trigonal scandium aluminum nitride (Sc$_{2}$AlN$_{3}$) (space group P-3m1), silicon-on-nitrogen substitution (SiN) (next to 3 Al and 3 Sc), dopant: Si, 8.33% | DFT (PBEsol) | unit-cell parameter a 3.172 Å | lattice parameter c 7.551 Å | average of the 6 shortest interatomic distances from the doping site 2.392 Å | per-atom volume change ΔV/V$_{0}$ 7.117 %
HgZn3S4 (space group Pm), As substituting for S (site 3 of 4), under +2% of biaxial strain in the (010) plane ({11-20} on the underlying hexagonal axes), 1 in 16 | DFT (PBEsol) | unit-cell parameter a 6.490 Å | unit-cell parameter b 3.783 Å | lattice parameter c 6.861 Å | average of the 4 shortest interatomic distances from the doping site 2.402 Å | per-atom volume change ΔV/V$_{0}$ -0.043 %
monoclinic ordered Mg$_{0.5}$Zn$_{0.5}$O (space group Cm), tin-on-zinc substitution (SnZn) (site 2 of 3), 1-in-6 replacement | DFT (PBEsol) | unit-cell parameter a 17.13 Å | unit-cell parameter b 3.278 Å | lattice parameter c 5.259 Å | average of the 4 shortest interatomic distances from the doping site 2.227 Å | per-atom volume change ΔV/V$_{0}$ 3.988 %
antifluorite Li$_{2}$Se (space group Fm-3m), arsenic-on-selenium substitution (AsSe), 1-in-16 replacement | r2SCAN meta-GGA | unit-cell parameter a 5.993 Å | average of the 8 shortest interatomic distances from the doping site 2.611 Å | per-atom volume change ΔV/V$_{0}$ 0.394 %